Calculated properties

Within PBE+D3(BJ), W2MoS5Se (Cm) (-2% uniaxial strain along [010]) is found to have a longest W–neighbour distance in the first coordination sphere of 2.519 Å and an average Poisson strain of 0.407 %.
Within PBEsol, TaWMo2N2 (P21/m) (-1.5% uniaxial strain along [100]) is found to have a longest W–neighbour distance in the first coordination sphere of 2.219 Å and an average Poisson strain of 0.498 %.
NbW2Mo2 (Fmmm) (+2% uniaxial strain along [100]) was studied in PBE, where its longest W–neighbour distance in the first coordination sphere equals 3.255 Å and its average Poisson strain equals -0.529 %.
WRuP2 (#31) was studied in PBEsol, where its longest W–neighbour distance in the first coordination sphere equals 2.470 Å.
Within PBEsol, TiWO5 (Pm) (at 5 GPa) is found to have a longest W–neighbour distance in the first coordination sphere of 2.091 Å and a change in cell volume of -3.109 %.
Within PBE, ordered W0.5Mo0.5N (#12) ([010] axis strained uniaxially by +1%) is found to have a longest W–neighbour distance in the first coordination sphere of 2.196 Å and an average Poisson strain of -0.243 %.
Within PBE, Ta2WPtSi4 (#6) ([010] axis strained uniaxially by +0.75%) is found to have a longest W–neighbour distance in the first coordination sphere of 2.619 Å and an average Poisson strain of -0.356 %.
Within PBEsol, TiW4 (#69) (-0.8% equibiaxial strain in (001)) is found to have a longest W–neighbour distance in the first coordination sphere of 2.741 Å and an out-of-plane strain ε⊥ for the (001) orientation of 0.657 %.
Within r2SCAN+rVV10, WMo3Te8 (Imm2) (at 4.5 GPa) is found to have a longest W–neighbour distance in the first coordination sphere of 2.705 Å and a change in cell volume of -8.478 %.
Within r2SCAN+D3(BJ), NbW2ReS8 (#25) (-2.4% equibiaxial strain in (010)) is found to have a longest W–neighbour distance in the first coordination sphere of 2.407 Å and an out-of-plane strain ε⊥ for the (010) orientation of 0.442 %.
WMo4 (Fmmm) was studied in PBEsol, where its longest W–neighbour distance in the first coordination sphere equals 2.723 Å.
Within PBE, NbWMo6 (#47) ([100] axis strained uniaxially by +1.2%) is found to have a longest W–neighbour distance in the first coordination sphere of 2.762 Å and an average Poisson strain of -0.294 %.
Within PBE, W2MoSi4Ge2 (#5) (-2.4% equibiaxial strain in (001)) is found to have a longest W–neighbour distance in the first coordination sphere of 2.674 Å and an out-of-plane strain ε⊥ for the (001) orientation of 1.731 %.
Within PBE, TiWO4 (#65) (-1.2% equibiaxial strain in (001)) is found to have a longest W–neighbour distance in the first coordination sphere of 2.027 Å and an out-of-plane strain ε⊥ for the (001) orientation of 1.088 %.
W2Co2CuAl3 (Pmmm) (at 8 GPa) was studied in PBE, where its longest W–neighbour distance in the first coordination sphere equals 2.708 Å and its change in cell volume equals -3.864 %.
ordered W0.25Mo0.75O3 (#6) ([100] axis strained uniaxially by +1.2%) was studied in rev-vdW-DF2, where its longest W–neighbour distance in the first coordination sphere equals 2.123 Å and its average Poisson strain equals -0.380 %.
Within PBEsol, ordered W0.5Mo0.5 (#67) (-0.75% equibiaxial strain in (001)) is found to have a longest W–neighbour distance in the first coordination sphere of 2.740 Å and an out-of-plane strain ε⊥ for the (001) orientation of 0.684 %.
Within PBEsol, W3Mn3B4 (#38) ([001] axis strained uniaxially by +2%) is found to have a longest W–neighbour distance in the first coordination sphere of 2.333 Å and an average Poisson strain of -0.493 %.
Within PBE, W2MoO9 (Cmmm) is found to have a longest W–neighbour distance in the first coordination sphere of 1.918 Å.
ordered W0.5Mo0.5C (#25) ([010] axis strained uniaxially by -0.8%) was studied in r2SCAN, where its longest W–neighbour distance in the first coordination sphere equals 2.193 Å and its average Poisson strain equals 0.178 %.
Within PBE, ordered W0.5Mo0.5O3 (#51) is found to have a longest W–neighbour distance in the first coordination sphere of 1.913 Å.
Within PBE+D3(BJ), W2Mo2S3Se5 (#6) (-2.4% equibiaxial strain in (001)) is found to have a longest W–neighbour distance in the first coordination sphere of 2.525 Å and an out-of-plane strain ε⊥ for the (001) orientation of 0.910 %.
Within PBEsol, W3Ge2Si4 (#42) ([010] axis strained uniaxially by +2.4%) is found to have a longest W–neighbour distance in the first coordination sphere of 2.727 Å and an average Poisson strain of -0.307 %.
Within PBEsol, W5GeSi9 (Imm2) (-2.4% uniaxial strain along [010]) is found to have a longest W–neighbour distance in the first coordination sphere of 2.685 Å and an average Poisson strain of 0.521 %.